Simulation summary

We ran optB88-vdW on LiMnSb (space group P4/nmm) and found that its largest spin moment on one atom is 3.829 μB.